* H₃PO₄-assisted Si-O hydrolysis step in aqueous etching of SiO₂ (modeled by the SiF₃-OSi(OH)F₂ cluster), associative pathway, 3 additional explicit waters, etchant concentration 1 mol/L: ωB97M-V/C-PCM//B3LYP-D4 (remark: this method missed its lab check) Gibbs energy of the reactant complex relative to the separated reactants (25 °C) 9.0 kJ/mol, Gibbs energy of the first intermediate relative to the separated reactants (adduct, 25 °C) 10.6 kJ/mol, Gibbs energy of the second transition state relative to the separated reactants (H transfer, 25 °C) 14.6 kJ/mol, Gibbs energy of the second intermediate relative to the separated reactants (adduct, 25 °C) 14.0 kJ/mol, Gibbs energy of the third intermediate relative to the separated reactants (adduct, 25 °C) 41.9 kJ/mol, Gibbs energy of the fourth transition state relative to the separated reactants (Si-O breaks, 25 °C) 43.6 kJ/mol
* Ge–H bond of the SiGe model cluster Ge(SiH₃)₃–H oxidized by aqueous H₂O₂ in the presence of F⁻, concerted oxidation pathway, 3 extra explicit waters, 1 mol L⁻¹ pre-associated etchant: ωB97M-V/SMD//B3LYP-D4 (remark: this method missed its lab check) Gibbs energy of the reactant complex relative to the separated reactants (25 °C) 20.5 kJ/mol, Gibbs energy of the product complex relative to the separated reactants (25 °C) -323.0 kJ/mol
* aq. ClO⁻ oxidation of Ge(OH)₃-SiH₃ (Ge-Si bond, cluster model for SiGe), 3 extra explicit H2O, [etchant] = 1 M, multistep oxidation pathway: PBE0-D3(BJ)/SMD//B3LYP-D4 (remark: this method missed its lab check) Gibbs energy of the reactant complex relative to the separated reactants (25 °C) 20.3 kJ/mol, Gibbs energy of the first transition state relative to the separated reactants (Si-O forms, 25 °C) 28.9 kJ/mol, Gibbs energy of the intermediate relative to the separated reactants (with the bond whole, 25 °C) 21.4 kJ/mol, Gibbs energy of the second transition state relative to the separated reactants (Ge-O forms, Ge-Si breaks and O-Cl breaks, 25 °C) 33.5 kJ/mol, Gibbs energy of the product complex relative to the separated reactants (25 °C) -401.6 kJ/mol
* the aqueous cleavage of the Sn-O bond of Sn(OH)3-OIn(OH)2(H2O) (a cluster model of an oxide of In, Ga, Zn or Sn, such as IGZO or ITO) by HF2⁻, 3 further explicit waters, etchant at 1 mol/L, a path on which the metal first binds the new group: r²SCAN-D4/SMD//B3LYP-D4 (remark: this method missed its lab check; includes the metal's uptake of water; the metal may hold too few waters; forms with a further bridge, which can be much lower, were left out) Gibbs energy of the reactant complex relative to the separated reactants (25 °C) -104.1 kJ/mol, Gibbs energy of the first transition state relative to the separated reactants (Sn-F forms, 25 °C) -79.2 kJ/mol, Gibbs energy of the second transition state relative to the separated reactants (Sn-F forms, 25 °C) -96.9 kJ/mol
* the aqueous cleavage of the Si-N bond of SiH(OH)2-NHSiH3 (a cluster model of silicon nitride) by HO2⁻ (keeping its O-O bond), 3 further explicit waters, etchant at 1 mol/L, associative path: PBE0-D3(BJ)/SMD//B3LYP-D4 (remark: this method missed its lab check) Gibbs energy of the reactant complex relative to the separated reactants (25 °C) -16.6 kJ/mol, Gibbs energy of the first transition state relative to the separated reactants (Si-O forms, 25 °C) 23.3 kJ/mol, Gibbs energy of the first intermediate relative to the separated reactants (adduct, 25 °C) 11.8 kJ/mol, Gibbs energy of the second transition state relative to the separated reactants (H transfer, 25 °C) 18.2 kJ/mol, Gibbs energy of the second intermediate relative to the separated reactants (adduct, 25 °C) 13.2 kJ/mol, Gibbs energy of the third transition state relative to the separated reactants (Si-N breaks, 25 °C) 14.9 kJ/mol
* neutral aqueous hydrolysis of Si(GeH₃)(OH)₂–GeH₃ (a cluster mimicking SiGe) at the Si–Ge bond, without additional explicit water molecules, etchant 1 mol L⁻¹, direct path (no adduct): ωB97M-V/C-PCM//B3LYP-D4 (remark: this method missed its lab check) Gibbs energy of the reactant complex relative to the separated reactants (25 °C) 6.5 kJ/mol, Gibbs energy of the transition state relative to the separated reactants (Si-O forms, Si-Ge breaks and H transfer, 25 °C) 127.3 kJ/mol, Gibbs energy of the product complex relative to the separated reactants (25 °C) -83.6 kJ/mol
* Si-Si bond oxidation of SiF₃-SiF₃ (silicon cluster model) by HO₂⁻ in aqueous solution, 3 extra explicit H2O, [etchant] = 1 M, multistep oxidation pathway: ωB97M-V/SMD//B3LYP-D4 (remark: this method missed its lab check) Gibbs energy of the reactant complex relative to the separated reactants (25 °C) 14.8 kJ/mol, Gibbs energy of the first transition state relative to the separated reactants (Si-O forms, 25 °C) 16.5 kJ/mol, Gibbs energy of the first intermediate relative to the separated reactants (adduct, 25 °C) -107.0 kJ/mol, Gibbs energy of the second transition state relative to the separated reactants (Si-O forms, 25 °C) -97.4 kJ/mol, Gibbs energy of the second intermediate relative to the separated reactants (adduct, 25 °C) -106.4 kJ/mol, Gibbs energy of the third transition state relative to the separated reactants (Si-O forms, Si-Si breaks, O-O breaks and 3 H transfers, 25 °C) -74.6 kJ/mol
* Si-O scission of Si(CH₂OH)(OH)₂-OSiH₃ by OH⁻ in water, modelling a low-k film or a silane-derived monolayer, associative pathway, 3 additional explicit waters, etchant concentration 1 mol/L: PBE0-D3(BJ)/SMD//B3LYP-D4 (remark: this method missed its lab check) Gibbs energy of the reactant complex relative to the separated reactants (25 °C) -21.2 kJ/mol, Gibbs energy of the first transition state relative to the separated reactants (Si-O forms and H transfer, 25 °C) 31.4 kJ/mol, Gibbs energy of the intermediate relative to the separated reactants (adduct, 25 °C) 3.6 kJ/mol, Gibbs energy of the second transition state relative to the separated reactants (Si-O breaks, 25 °C) 24.0 kJ/mol, Gibbs energy of the product complex relative to the separated reactants (25 °C) -17.0 kJ/mol
* the aqueous oxidation of the Al-As bond of Al(OH)2(H2O)-AsH2 (a cluster model of AlAs) by Br2, 3 further explicit waters, etchant at 1 mol/L, multistep oxidation: PBE0-D3(BJ)/SMD//B3LYP-D4 (remark: this method missed its lab check; includes the metal's uptake of water; the metal may hold too few waters) Gibbs energy of the reactant complex relative to the separated reactants (25 °C) -3.6 kJ/mol, Gibbs energy of the first intermediate relative to the separated reactants (with the bond whole and no new group other than water on the metal after the oxidant has split, 25 °C) -205.3 kJ/mol, Gibbs energy of the second intermediate relative to the separated reactants (with the bond whole and no new group other than water on the metal after the oxidant has split, 25 °C) -207.0 kJ/mol, Gibbs energy of the third transition state relative to the separated reactants (Al-As breaks, 25 °C) -206.4 kJ/mol, Gibbs energy of the product complex relative to the separated reactants (25 °C) -278.9 kJ/mol
* the aqueous oxidation of the Si-Si bond of SiH(OH)-Si on an edge of a ten-atom cage cut from silicon and capped with H, as on a (100) face (a cluster model of silicon) by ClO⁻, 3 further explicit waters, etchant at 1 mol/L, multistep oxidation: r²SCAN-D4/SMD//B3LYP-D4 (remark: this method missed its lab check) Gibbs energy of the reactant complex relative to the separated reactants (25 °C) 8.4 kJ/mol, Gibbs energy of the first transition state relative to the separated reactants (Si-O forms, 25 °C) 34.3 kJ/mol, Gibbs energy of the intermediate relative to the separated reactants (adduct, 25 °C) 23.9 kJ/mol, Gibbs energy of the second transition state relative to the separated reactants (Si-O forms, Si-Si breaks and O-Cl breaks, 25 °C) 20.0 kJ/mol, Gibbs energy of the product complex relative to the separated reactants (25 °C) -454.6 kJ/mol
* Si-N bond cleavage in Si(OH)F₂-NHSiH₃ (silicon nitride cluster model) by HO₂⁻ in water, O-O bond of HO₂⁻ retained, associative pathway, 3 additional explicit waters, etchant concentration 1 mol/L: ωB97M-V/SMD//B3LYP-D4 (remark: this method missed its lab check) Gibbs energy of the reactant complex relative to the separated reactants (25 °C) -28.1 kJ/mol, Gibbs energy of the first transition state relative to the separated reactants (Si-O forms, 25 °C) 14.3 kJ/mol, Gibbs energy of the first intermediate relative to the separated reactants (adduct, 25 °C) -34.8 kJ/mol, Gibbs energy of the second intermediate relative to the separated reactants (adduct, 25 °C) 2.3 kJ/mol, Gibbs energy of the third transition state relative to the separated reactants (H transfer, 25 °C) 11.2 kJ/mol, Gibbs energy of the third intermediate relative to the separated reactants (adduct, 25 °C) 8.2 kJ/mol
* F⁻-induced Si–O bond scission in the SiO₂ model cluster Si(OH)₂F-OSiH₃ in water, associative pathway, 4 additional explicit waters, etchant concentration 1 mol/L: DLPNO-CCSD(T)/CBS//B3LYP-D4 plus ωB97M-V/SMD solvation (remark: this method missed its lab check) Gibbs energy of the reactant complex relative to the separated reactants (25 °C) 5.0 kJ/mol, Gibbs energy of the first transition state relative to the separated reactants (Si-F forms, 25 °C) 21.8 kJ/mol, Gibbs energy of the intermediate relative to the separated reactants (adduct, 25 °C) 0.0 kJ/mol, Gibbs energy of the second transition state relative to the separated reactants (Si-O breaks, 25 °C) 61.9 kJ/mol, Gibbs energy of the product complex relative to the separated reactants (25 °C) 24.2 kJ/mol
* Si-Ge bond oxidation of the SiGe model cluster SiH(GeH₃)₂-GeH₃ by aqueous peroxyacetic acid/HF, concerted oxidation pathway, 3 extra explicit waters, 1 mol L⁻¹ pre-associated etchant: LC-ωPBE-D3(BJ)/SMD//B3LYP-D4 (remark: this method missed its lab check) Gibbs energy of the reactant complex relative to the separated reactants (25 °C) 13.1 kJ/mol, Gibbs energy of the transition state relative to the separated reactants (Si-O forms, Ge-O forms, Si-Ge breaks, O-O breaks and 2 H transfers, 25 °C) 142.5 kJ/mol, Gibbs energy of the product complex relative to the separated reactants (25 °C) -395.4 kJ/mol
* the aqueous cleavage of the B-O bond of B(OH)F-OSi(OH)3 (a cluster model of borosilicate glass) by F⁻ with NH4⁺, 3 further explicit waters, etchant at 1 mol/L, its parts already together, associative path: r²SCAN-D4/SMD//B3LYP-D4 (remark: this method missed its lab check) Gibbs energy of the reactant complex relative to the separated reactants (25 °C) 2.5 kJ/mol, Gibbs energy of the first intermediate relative to the separated reactants (adduct, 25 °C) -31.5 kJ/mol, Gibbs energy of the second intermediate relative to the separated reactants (adduct, 25 °C) 19.4 kJ/mol, Gibbs energy of the product complex relative to the separated reactants (25 °C) -22.3 kJ/mol
* Si-N bond-breaking reaction in wet etching of silicon nitride by aqueous H₃PO₄ plus H₃O⁺ (cluster model Si(NHSiH₃)F₂-NHSiH₃), 3 more waters included explicitly, 1 mol dm⁻³ etchant with its components already associated, proceeds associatively: r²SCAN-D4/SMD//B3LYP-D4 (remark: this method missed its lab check) Gibbs energy of the reactant complex relative to the separated reactants (25 °C) 28.7 kJ/mol, Gibbs energy of the first transition state relative to the separated reactants (Si-O forms, 25 °C) 51.9 kJ/mol, Gibbs energy of the first intermediate relative to the separated reactants (adduct, 25 °C) 11.9 kJ/mol, Gibbs energy of the second intermediate relative to the separated reactants (adduct, 25 °C) -4.2 kJ/mol, Gibbs energy of the product complex relative to the separated reactants (25 °C) -43.2 kJ/mol
* W-N scission by HF at an oxidized W nitride surface (aqueous, cluster model WO₂(OH)-NHWO₂OH), pathway with the entering group first bound to the metal, at 1 M etchant with 3 more explicit waters: ωB97M-V/SMD//B3LYP-D4 (remark: this method missed its lab check; includes the metal's uptake of water; the metal may hold too few waters; forms with a further bridge, which can be much lower, were left out) Gibbs energy of the reactant complex relative to the separated reactants (25 °C) -33.4 kJ/mol, Gibbs energy of the first transition state relative to the separated reactants (W-F forms, 25 °C) -25.4 kJ/mol, Gibbs energy of the intermediate relative to the separated reactants (with the bond whole and a new group other than water on the metal, 25 °C) -27.4 kJ/mol, Gibbs energy of the product complex relative to the separated reactants (25 °C) -118.3 kJ/mol